First-principles data

transition-state theory on HSE06-D3(BJ)//r2SCAN+rVV10 run on (0001) surface of InN, hydrogen-terminated away from the reaction site, reaction NH3(g) + C2H5* → NH2* + C2H6(g) (exchange with a surface group; the molecule's H atom bonds to the surface group's C atom, and the rest of the molecule stays on the surface) at a surface In atom, H on 3 of every 4 surface atoms, including a neighbouring In, 1.30 nm² slab cell (remark: not checked against measurements) finished: log rate (base 10, s⁻¹ per free site) with the gas at 1 Torr as the initial state, at 550 °C = 2.8, log rate (base 10, s⁻¹ per free site) with the gas at 1 Torr as the initial state, at 700 °C = 2.8, common logarithm of the rate constant in s⁻¹ for the adsorbed reactant to cross the barrier at 400 °C = 1.7, common logarithm of the rate constant in s⁻¹ for the adsorbed reactant to cross the barrier at 550 °C = 3.6, common logarithm of the rate constant in s⁻¹ for the adsorbed reactant to cross the barrier at 700 °C = 5.0
transition-state theory on rev-vdW-DF2//r2SCAN+rVV10 run on Si(100)-(2×1), with one H on each dimer atom, reaction Si-H* + PCl3 → Si-PCl2* + HCl (ligand exchange on a hydrogen-ended surface), 1.18 nm² cell (remark: not checked against measurements; a lower path may exist) finished: lg(r/s⁻¹) per vacant site for reaction from the gas phase at 100 °C and 1 Torr = -15.9, lg(r/s⁻¹) per vacant site for reaction from the gas phase at 200 °C and 1 Torr = -12.1, lg(r/s⁻¹) per vacant site for reaction from the gas phase at 300 °C and 1 Torr = -9.6, lg(r/s⁻¹) per vacant site for reaction from the gas phase at 400 °C and 1 Torr = -7.9, lg(k/s⁻¹) for passage over the barrier from the adsorbed state at 100 °C = -8.4, lg(k/s⁻¹) for passage over the barrier from the adsorbed state at 200 °C = -3.9
transition-state theory on RPBE//r2SCAN+rVV10 run on a-Si3N4 with 4.3 NH2/nm² and 4.3 NH/nm², etch step (*N)Si(OH)3 + H2O(g) → *NH + Si(OH)4(g) (H2O breaking the last Si-N back bond, with a neighbouring group of the surface as the proton's relay; once the site has reacted with 2 H2O), at the silicon atom originally bound to oxygen at 1.62, 1.64 and 1.64 Å and to nitrogen at 1.75 Å, with the 1.75 Å bond being cleaved, 1.16 nm² slab model (remark: r2SCAN+rVV10 missed its lab check on barriers; its edge-sharing tetrahedra may be unusually reactive; one patch of a glass that a learned potential made; one site of one small amorphous model; the surface is metastable, as it has a lower form; this method's largest rise lies between other states) finished: log10 of the rate of passage through the TS in s⁻¹ per free site from the gas-phase reactant at 1 Torr and 25 °C = -11.9, log10 of the rate of passage through the TS in s⁻¹ per free site from the gas-phase reactant at 1 Torr and 250 °C = -5.4, log10 of the rate of passage through the TS in s⁻¹ per free site from the gas-phase reactant at 1 Torr and 600 °C = -1.8, log10 of the rate constant in s⁻¹ for passage from the adsorbed state through the TS at 25 °C = -4.0
transition-state theory on r2SCAN+rVV10 run on hydroxylated rutile-SnO2(110) carrying 4.7 terminal OH nm⁻² and 4.7 bridging OH nm⁻², reaction O-H* + ZnMe2 → O-ZnMe* + CH4 (first ligand exchange), 1.29 nm² supercell (remark: this method missed its lab check on barriers; sensitive to the slab's thickness) finished: log rate (base 10, s⁻¹ per free site) with the gas at 1 Torr as the initial state, at 100 °C = 3.7, log rate (base 10, s⁻¹ per free site) with the gas at 1 Torr as the initial state, at 200 °C = 3.2, log rate (base 10, s⁻¹ per free site) with the gas at 1 Torr as the initial state, at 300 °C = 2.9, log rate (base 10, s⁻¹ per free site) with the gas at 1 Torr as the initial state, at 400 °C = 2.7, common logarithm of the rate constant in s⁻¹ for the adsorbed reactant to cross the barrier at 100 °C = 8.8, common logarithm of the rate constant in s⁻¹ for the adsorbed reactant to cross the barrier at 200 °C = 9.5
transition-state theory on HSE06-D3(BJ)//r2SCAN+rVV10 run on Si0.5Ge0.5(100)-(2×1), with one H on each dimer atom, etch step (*GeH)(*Si)2Si(OH) + H2O(g) → (*GeH)(*Si)Si(OH)2 + *SiH (H2O breaking the Si-Si back bond), at the Si that starts bonded to O at 1.66, Si at 2.35, Si at 2.36 and Ge at 2.47 Å, whose 2.36 Å bond breaks, 1.22 nm² cell (remark: r2SCAN+rVV10 missed its lab check on barriers; one random arrangement of the alloy) finished: log10 of the rate of passage through the TS in s⁻¹ per free site from the gas-phase reactant at 1 Torr and 25 °C = -17.0, log10 of the rate of passage through the TS in s⁻¹ per free site from the gas-phase reactant at 1 Torr and 250 °C = -8.9, log10 of the rate of passage through the TS in s⁻¹ per free site from the gas-phase reactant at 1 Torr and 600 °C = -4.5, log10 of the rate constant in s⁻¹ for passage from the adsorbed state through the TS at 25 °C = -14.5, log10 of the rate constant in s⁻¹ for passage from the adsorbed state through the TS at 250 °C = -3.5, log10 of the rate constant in s⁻¹ for passage from the adsorbed state through the TS at 600 °C = 2.3
transition-state theory on rev-vdW-DF2//r2SCAN+rVV10 run on α-cristobalite SiO2(101) surface with 4.9 NH2/nm², reaction N-H* + GaMe3 → N-GaMe2* + CH4 (first ligand exchange), cell area 1.63 nm² (remark: r2SCAN+rVV10 missed its lab check on barriers; the surface is metastable, as it has a lower form) finished: lg(r/s⁻¹) per vacant site for reaction from the gas phase at 100 °C and 1 Torr = -4.0, lg(r/s⁻¹) per vacant site for reaction from the gas phase at 200 °C and 1 Torr = -3.2, lg(r/s⁻¹) per vacant site for reaction from the gas phase at 300 °C and 1 Torr = -2.6, lg(r/s⁻¹) per vacant site for reaction from the gas phase at 400 °C and 1 Torr = -2.1, lg(k/s⁻¹) for passage over the barrier from the adsorbed state at 100 °C = -3.9, lg(k/s⁻¹) for passage over the barrier from the adsorbed state at 200 °C = -0.4
transition-state theory on rev-vdW-DF2//r2SCAN+rVV10 run on bare amorphous Al2O3, ligand transfer O* + CF4 → O-CF3* + F*, which hands F to a top Al atom (originally bonded to 3 O), 1.11 nm² cell (remark: not checked against measurements; one patch of a glass that a learned potential made) finished: lg(r/s⁻¹) per free surface site at 150 °C, starting from the gas at a pressure of 1 Torr = -11.8, lg(r/s⁻¹) per free surface site at 250 °C, starting from the gas at a pressure of 1 Torr = -9.1, lg(r/s⁻¹) per free surface site at 350 °C, starting from the gas at a pressure of 1 Torr = -7.2, lg(k/s⁻¹) at 150 °C, reactant already adsorbed = -3.3, lg(k/s⁻¹) at 250 °C, reactant already adsorbed = -0.4, lg(k/s⁻¹) at 350 °C, reactant already adsorbed = 1.6
transition-state theory on HSE06-D3(BJ)//r2SCAN+rVV10 run on Ge(001)-(2×1):H, reaction SiH3CH3(g) + H* → SiH2CH3* + H2(g) (exchange with a surface group; the two bonds swap partners) at a surface Ge atom, 2.56 nm² supercell (remark: not checked against measurements) finished: log rate (base 10, s⁻¹ per free site) with the gas at 1 Torr as the initial state, at 300 °C = -14.5, log rate (base 10, s⁻¹ per free site) with the gas at 1 Torr as the initial state, at 400 °C = -12.0, log rate (base 10, s⁻¹ per free site) with the gas at 1 Torr as the initial state, at 500 °C = -10.0, common logarithm of the rate constant in s⁻¹ for the adsorbed reactant to cross the barrier at 300 °C = -7.1, common logarithm of the rate constant in s⁻¹ for the adsorbed reactant to cross the barrier at 400 °C = -4.1, common logarithm of the rate constant in s⁻¹ for the adsorbed reactant to cross the barrier at 500 °C = -1.9